Calculations on adsorbed SiH2OH on Ru(10-15) with rev-vdW-DF2 (remark: a bond is so stretched that an adsorbate may be little more than its pieces; some starts fell apart, so it may be short-lived) yield a Bader net charge Q_ads of 0.17 e, a work function change upon adsorption at one adsorbate per 1.35 nm² of -0.13 eV and a largest harmonic frequency of the adsorbed species of 3715 cm-1.
Calculations on Ti(CH3)Cl2 adsorbed on Si/Ti-terminated C54-TiSi2(131) (axes a < b < c) with rev-vdW-DF2 yield a Bader net charge Q_ads of -0.19 e, a work function change upon adsorption at one adsorbate per 1.11 nm² of 0.13 eV and a largest harmonic frequency of the adsorbed species of 3043 cm-1.
Calculations on adsorbed CHCCC on Mo(321) with rev-vdW-DF2 yield a Bader net charge Q_ads of -2.39 e, a work function change upon adsorption at one adsorbate per 1.11 nm² of -0.02 eV and a largest harmonic frequency of the adsorbed species of 2965 cm-1.
With r²SCAN+rVV10, we obtain for the SiH3Cl/NiAl(110) adsorption system with a bare substrate (coverage 1.08 per nm², intact) (remark: partly dissociated, with a bond stretched by over 18%; at best metastable, as a reacted form is lower in r2SCAN+rVV10) a sum of the net atomic Bader charges over the adsorbate of -0.28 e and a work function change upon adsorption of -0.04 eV.
Calculations on EtOH adsorbed on amorphous SiO2 with 2.1 OSiMe3 and 2.1 OH per nm² (coverage 0.69 per nm², intact) with r²SCAN+rVV10 (remark: distant slab atoms move, so it may depend on the cell's size; one small patch, and a learned potential made the glass; the surface is metastable, as it has a lower form) yield a sum of the net atomic Bader charges over the adsorbate of 0.03 e and a vacuum level shift ΔE_vac due to adsorption of -0.28 eV.
Calculations on the N2O/TiN(100) adsorption system with a bare substrate (coverage 0.86 per nm², intact) with r²SCAN+rVV10 (remark: at best metastable, as a reacted form is lower in r2SCAN+rVV10) yield a sum of the net atomic Bader charges over the adsorbate of -1.05 e and a work function change upon adsorption of 1.03 eV.
Calculations on CH2NH2 on Al/Ir-terminated IrAl(110) with rev-vdW-DF2 yield a Bader net charge Q_ads of -0.32 e, a work function change upon adsorption at one adsorbate per 1.02 nm² of -0.86 eV and a largest harmonic frequency of the adsorbed species of 3396 cm-1.
Calculations on MoCl5 adsorbed on bare Ir(111) (coverage 0.98 per nm², intact) with r²SCAN+rVV10 yield a sum of the net atomic Bader charges over the adsorbate of -0.53 e, a work function change upon adsorption of 0.30 eV and a magnitude of the net Hirshfeld spin moment on the adsorbate of 1.10 Bohr magnetons.
With rev-vdW-DF2, we obtain for CH2OH adsorbed on Al-terminated Al3Ti(110) a Bader net charge Q_ads of -0.86 e, a work function change upon adsorption at one adsorbate per 1.4 nm² of -0.40 eV and a largest harmonic frequency of the adsorbed species of 3588 cm-1.
Calculations on N2 adsorbed on Rh(111) precovered with 7.0 Cl per nm² (1.01 nm² cell) with rev-vdW-DF2 yield a Bader net charge Q_ads of -0.01 e, an adsorption-induced work function change of 0.00 eV and a largest harmonic frequency of the adsorbed species of 2349 cm-1.
With r²SCAN+rVV10, we obtain for hexafluoroacetylacetone (enol) adsorbed on bare β-Ga2O3(010) (coverage 0.73 per nm², intact) (remark: the surface is metastable, as it has a lower form; at best metastable, as a reacted form is lower in r2SCAN+rVV10; a bond of the surface opens) a sum of the net atomic Bader charges over the adsorbate of -0.14 e and a vacuum level shift ΔE_vac due to adsorption of -0.20 eV.
Calculations on H2O2 adsorbed on fluorinated rutile TiO2(110), with 5.2 terminal F and 5.2 bridging F per nm² (coverage 0.87 per nm², intact) with r²SCAN+rVV10 (remark: the surface is metastable, as it has a lower form) yield a sum of the net atomic Bader charges over the adsorbate of 0.14 e and a vacuum level shift ΔE_vac due to adsorption of -0.17 eV.
Calculations on the SiCl2OCH(CH2N(CH3)2)(CH3) surface species on (100)-oriented, Ni-terminated delta-Ni2Si (axes chosen so that b < a < c) with rev-vdW-DF2 yield a Bader net charge Q_ads of -0.02 e, a work function change upon adsorption at one adsorbate per 1.57 nm² of -0.44 eV and a largest harmonic frequency of the adsorbed species of 3116 cm-1.
With rev-vdW-DF2, we obtain for SiH2I2 on Ni/Si-terminated NiSi(111) with 2.6 preadsorbed Si atoms per nm² (1.16 nm² cell) a Bader net charge Q_ads of 0.00 e, an adsorption-induced work function change of -0.24 eV and a largest harmonic frequency of the adsorbed species of 2184 cm-1.
Calculations on acetic acid adsorbed on amorphous Al2O3 with 7.2 F per nm² (coverage 0.90 per nm², intact) with r²SCAN+rVV10 (remark: one small patch, and a learned potential made the glass; the surface is metastable, as it has a lower form) yield a sum of the net atomic Bader charges over the adsorbate of 0.02 e and a vacuum level shift ΔE_vac due to adsorption of -1.33 eV.
With rev-vdW-DF2, we obtain for CH3CH2CH adsorbed on Ru/Si-terminated CsCl-type RuSi(110) a Bader net charge Q_ads of -0.89 e, a work function change upon adsorption at one adsorbate per 0.97 nm² of -0.44 eV and a largest harmonic frequency of the adsorbed species of 3012 cm-1.
With r²SCAN+rVV10, we obtain for Ni(111) with adsorbed B2H6 and no other surface species or termination layer (coverage 1.20 per nm², intact) (remark: at best metastable, as a reacted form is lower in r2SCAN+rVV10) a sum of the net atomic Bader charges over the adsorbate of -0.23 e, a work function change upon adsorption of -0.20 eV and a magnitude of the net Hirshfeld spin moment on the adsorbate of 0.04 Bohr magnetons.
With rev-vdW-DF2, we obtain for surface-bound SiClF2 on silicon-terminated NiSi2(111) a Bader net charge Q_ads of -0.27 e, a work function change upon adsorption at one adsorbate per 1.15 nm² of 0.41 eV and a largest harmonic frequency of the adsorbed species of 886 cm-1.
With rev-vdW-DF2, we obtain for NH on Hf/N-terminated HfN(100) (remark: the program warned about an electronic state) a Bader net charge Q_ads of -1.04 e, a work function change upon adsorption at one adsorbate per 1.03 nm² of 0.46 eV and a largest harmonic frequency of the adsorbed species of 3505 cm-1.
With r²SCAN+rVV10, we obtain for SiH4 on p(2×2)-O/Pt(111), 0.25 ML O in fcc hollows (coverage 0.94 per nm², intact) (remark: at best metastable, as a reacted form is lower in r2SCAN+rVV10) a sum of the net atomic Bader charges over the adsorbate of 0.01 e and a work function change upon adsorption of -0.12 eV.
With r²SCAN+rVV10, we obtain for N2 on an a-Si3N4 slab with 4.3 NH2 and 4.3 NH per nm² (coverage 0.86 per nm², intact) (remark: one small patch, and a learned potential made the glass; the surface is metastable, as it has a lower form) a sum of the net atomic Bader charges over the adsorbate of -0.01 e and a vacuum level shift ΔE_vac due to adsorption of 0.00 eV.
Calculations on WF6(ads) on Si0.5Ge0.5(100)-(2×1)-Cl, with two Cl per dimer, one on each atom (coverage 0.82 per nm², intact) with r²SCAN+rVV10 (remark: one random arrangement of the alloy) yield a sum of the net atomic Bader charges over the adsorbate of -0.05 e and a vacuum level shift ΔE_vac due to adsorption of -0.02 eV.
With rev-vdW-DF2, we obtain for surface-bound Al(CH3O)I on aluminum-terminated Al3Ta(110) a Bader net charge Q_ads of -0.40 e, a work function change upon adsorption at one adsorbate per 1.4 nm² of -0.12 eV and a largest harmonic frequency of the adsorbed species of 3030 cm-1.
With r²SCAN+rVV10, we obtain for SiHCl3 adsorbed on the fluorinated wurtzite ZnO(10-10) surface with a surface F density of 11.9 nm⁻² (coverage 0.75 per nm², intact) (remark: the surface is metastable, as it has a lower form; at best metastable, as a reacted form is lower in r2SCAN+rVV10) a sum of the net atomic Bader charges over the adsorbate of 0.05 e and a vacuum level shift ΔE_vac due to adsorption of -0.32 eV.
With r²SCAN+rVV10, we obtain for NF3 adsorbed on a bare CoSi2(111) slab with a Si-Co-Si surface trilayer (coverage 0.91 per nm², intact) (remark: at best metastable, as a reacted form is lower in r2SCAN+rVV10) a sum of the net atomic Bader charges over the adsorbate of -0.03 e and a work function change upon adsorption of 0.04 eV.
Calculations on the SiHI2/HfSi(210) adsorption system (Si-terminated surface, crystal axes chosen so that b < c < a) with rev-vdW-DF2 (remark: an adsorbate has partly split) yield a Bader net charge Q_ads of -0.83 e, a work function change upon adsorption at one adsorbate per 1.07 nm² of 0.40 eV and a largest harmonic frequency of the adsorbed species of 1562 cm-1.
With rev-vdW-DF2, we obtain for CH2CCH on Al/Rh-terminated RhAl(110) a Bader net charge Q_ads of -0.98 e, a work function change upon adsorption at one adsorbate per 1.01 nm² of -0.56 eV and a largest harmonic frequency of the adsorbed species of 3101 cm-1.
With rev-vdW-DF2, we obtain for Sc(acac)2 adsorbed on Sc/Si-terminated ScSi(010) (axes c < a < b) (acac: acetylacetonate) (remark: the program warned about an electronic state) a Bader net charge Q_ads of -1.87 e, a work function change upon adsorption at one adsorbate per 1.6 nm² of 0.18 eV and a largest harmonic frequency of the adsorbed species of 3081 cm-1.
Calculations on ZnEt2 adsorbed on W(110), with half a layer of O in threefold hollows (2×1) (coverage 0.88 per nm², intact) with r²SCAN+rVV10 (remark: at best metastable, as a reacted form is lower in r2SCAN+rVV10) yield a sum of the net atomic Bader charges over the adsorbate of -0.03 e and a work function change upon adsorption of -0.46 eV.
Calculations on a single H atom on clean rutile-phase SnO2(110) (coverage 0.78 per nm²) with r²SCAN+rVV10 (remark: a self-trapped state could be lower; the gap nearly closes, so it's sensitive to the cell and method) yield a sum of the net atomic Bader charges over the adsorbate of 0.62 e, a vacuum level shift ΔE_vac due to adsorption of -0.88 eV and a magnitude of the net Hirshfeld spin moment on the adsorbate of 0.00 Bohr magnetons.
Calculations on RuO4/Si(100)-(2×1)-H (one H bonded to each dimer atom) (coverage 0.85 per nm², intact) with r²SCAN+rVV10 (remark: the gap nearly closes, so it's sensitive to the cell and method; at best metastable, as a reacted form is lower in r2SCAN+rVV10; a bond of the surface opens; some Bader basins are ill defined) yield a sum of the net atomic Bader charges over the adsorbate of -1.71 e.
With r²SCAN+rVV10, we obtain for RuCpEt(CO)2 adsorbed on 4H-SiC(0001), with one OH on each top Si atom (coverage 1.02 per nm², intact) (remark: an idealized termination) a sum of the net atomic Bader charges over the adsorbate of 0.01 e and a vacuum level shift ΔE_vac due to adsorption of 0.06 eV.